Computed values

Crystal & System & Method & Remark & Result \\
\hline
perovskite SrTiO$_{3}$:Ba (3 Ba_Sr per 4 f.u.) & lowest arrangement found, (111) film clamped to the lattice of SrRuO3, space group Pm, pseudocubic axes a ≤ b ≤ c, single domain at 0 K and fixed strain & PBEsol & the same calculation in r2SCAN+rVV10 missed its lab check; for one orientation of the dopants; seems to include a switch that may be irreversible; the cell is polar, so this may be a frozen ferroelectric's response; r2SCAN+rVV10 missed a lab check of how strain shifts anatase's soft mode; omits the quantum motion that keeps real SrTiO3 non-polar & P$_{ind}$ normal to the film (E = 1 MV/cm, softer sense) 61.53 μC/cm²; dielectric energy storage density under 1 MV/cm perpendicular to the film for the softer field sign 2.27 J/cm³ \\
W replacing In, plus added H, near the interface of an amorphous HfO$_{2}$ layer on amorphous In$_{3}$GaZn$_{2}$O$_{8}$ & depth in a-In$_{3}$GaZn$_{2}$O$_{8}$ = 3.0 Å, relative to interface 1 & HSE06 & one site in one model; the passivant doesn't stay bonded at the defect; this method missed its lab check & isotropic part of the 183W hyperfine tensor at the atom with the largest spin, charge state +3 -76.1 MHz \\
adlayer of SiF on the Si termination of C54-structured TiSi$_{2}$(111) & slab cell with a surface area of 1.36 nm² & optB88-vdW//rev-vdW-DF2 & not checked against measurements; the surface itself rearranges; lies above a mixture of thinner and denser layers in rev-vdW-DF2 & ΔE$_{f}$ per adsorbate at θ = 2.9 nm⁻² (ref. HF(g), SiH$_{4}$(g), H$_{2}$(g)) -1.36 eV; ΔE$_{f}$ per adsorbate at θ = 10.3 nm⁻² (ref. HF(g), SiH$_{4}$(g), H$_{2}$(g)) -1.27 eV \\
aqueous [MoO2(C4H4O6)(OH)(H2O)]⁻ & octahedral, singlet, ligand bound by 1 alcohol O and 1 carboxyl O, protonated at alcohol O and carboxyl O; ligand, in any protonation state: L-tartrate & B3LYP-D4/C-PCM with 12 explicit outer waters & - & mean bond length from Mo to the ligand's alcohol O 1.971 Å; mean Mo–O_carboxyl distance 2.244 angstrom; mean Mo–O(oxido) bond length 1.714 angstrom; average Mo–O(hydroxide) bond length 1.918 angstrom; ⟨r(Mo–OH2)⟩ 2.396 angstrom; number of hydrogen bonds donated to outer-sphere water molecules 2 \\